Calculated properties

KTlAgTaSe4 in I222, #23 by r2SCAN => reciprocal of the direction-averaged inverse hole effective mass 0.962 m0
CsRb2KI4 in Cmmm by LDA => reciprocal of the direction-averaged inverse hole effective mass 0.848 m0, polycrystalline shear modulus in the Voigt-Reuss-Hill approximation 7.41 GPa, polycrystalline Young's modulus (Hill) 19.57 GPa, highest Γ-point phonon frequency of the simulation cell 130.3 1/cm, Poisson's ratio (Hill) 0.321, longitudinal wave velocity of the polycrystalline aggregate 2.650 km/s
AuZn2AlTe4 in I-42m by PBEsol => reciprocal of the direction-averaged inverse hole effective mass 0.169 m0, polycrystalline shear modulus in the Voigt-Reuss-Hill approximation 22.10 GPa, polycrystalline Young's modulus (Hill) 58.23 GPa, single-crystal elastic constant C11 72.11 GPa, single-crystal elastic constant C12 43.32 GPa
Ba2TlNbO6 in Fm-3m, #225 by PBEsol (remark: doubtful) => reciprocal of the direction-averaged inverse hole effective mass 0.651 m0
KBaSeI in P4/mmm, #123 by r2SCAN (remark: doubtful) => reciprocal of the direction-averaged inverse hole effective mass 0.599 m0
Al2BP2As in P3m1, #156 by PBEsol+D3(BJ) => reciprocal of the direction-averaged inverse hole effective mass 0.275 m0
Pb4Te2BrCl3 in Cm by r²SCAN+rVV10 => reciprocal of the direction-averaged inverse hole effective mass 0.894 m0, highest Γ-point phonon frequency of the simulation cell 169.2 1/cm, ΔE_mix vs. R-3m Pb2TeBr2 and R-3m Pb2TeCl2 1.388 meV atom⁻¹
Mg4ZnHgO6 in C2/m by r2SCAN (remark: doubtful) => reciprocal of the direction-averaged inverse hole effective mass 1.335 m0